Computed values

Calculations on the aqueous cleavage of the Si-F bond of Si(SiH3)3-F (a cluster model of silicon after a halogen's etch) by OH⁻ (3 further explicit waters, etchant at 1 mol/L, associative path) with ωB97M-V/SMD//B3LYP-D4 (remark: this method missed its lab check; rough, as its top isn't a saddle) yield a gas-phase ΔEel part of the activation Gibbs energy at 25 °C of -94.3 kJ mol⁻¹, a contribution of implicit solvation to the free energy of activation at 25 °C of 53.0 kJ mol⁻¹, a ZPE correction to the activation free energy at 25 °C of 8.0 kJ mol⁻¹, a thermal enthalpy correction to ΔG‡ (excluding ZPE) at 25 °C of 0.8 kJ mol⁻¹ and a contribution of the entropy of activation to ΔG‡ at 25 °C (−TΔS‡) of 51.8 kJ mol⁻¹.
With ωB97M-V/SMD//B3LYP-D4, we obtain for aqueous-phase Si–Cl bond breaking induced by the OH⁻ ion in SiH(SiH₃)₂–Cl (model cluster for halogen-etched silicon) (3 further explicit waters, etchant at 1 mol/L, direct path with no adduct) (remark: this method missed its lab check; rough, as its top isn't a saddle) a gas-phase ΔEel part of the activation Gibbs energy at 25 °C of -48.8 kJ mol⁻¹, a contribution of implicit solvation to the free energy of activation at 25 °C of 22.7 kJ mol⁻¹, a ZPE correction to the activation free energy at 25 °C of 10.0 kJ mol⁻¹, a thermal enthalpy correction to ΔG‡ (excluding ZPE) at 25 °C of -0.4 kJ mol⁻¹ and a contribution of the entropy of activation to ΔG‡ at 25 °C (−TΔS‡) of 52.6 kJ mol⁻¹.
With ωB97M-V/SMD//B3LYP-D4, we obtain for the aqueous cleavage of the Ge-O bond of GeH(GeH3)2-OH (a cluster model of germanium) by HF with H3O⁺ (3 further explicit waters, etchant at 1 mol/L, its parts already together, associative path) (remark: this method missed its lab check; rough, as its top isn't a saddle) a gas-phase ΔEel part of the activation Gibbs energy at 25 °C of -64.8 kJ mol⁻¹, a contribution of implicit solvation to the free energy of activation at 25 °C of 13.9 kJ mol⁻¹, a ZPE correction to the activation free energy at 25 °C of 10.5 kJ mol⁻¹, a thermal enthalpy correction to ΔG‡ (excluding ZPE) at 25 °C of 4.2 kJ mol⁻¹ and a contribution of the entropy of activation to ΔG‡ at 25 °C (−TΔS‡) of 46.2 kJ mol⁻¹.
With ωB97M-V/SMD//B3LYP-D4, we obtain for the aqueous cleavage of the Ge-Ge bond of GeH3-GeH3 (a cluster model of germanium) by HF2⁻ (3 further explicit waters, etchant at 1 mol/L, direct path with no adduct) (remark: this method missed its lab check; rough, as its top isn't a saddle; ωB97M-V's barriers for Ge and SiGe are far above those from measured etch rates) a gas-phase ΔEel part of the activation Gibbs energy at 25 °C of 55.8 kJ mol⁻¹, a contribution of implicit solvation to the free energy of activation at 25 °C of 44.8 kJ mol⁻¹, a ZPE correction to the activation free energy at 25 °C of 1.0 kJ mol⁻¹, a thermal enthalpy correction to ΔG‡ (excluding ZPE) at 25 °C of 3.9 kJ mol⁻¹ and a contribution of the entropy of activation to ΔG‡ at 25 °C (−TΔS‡) of 39.6 kJ mol⁻¹.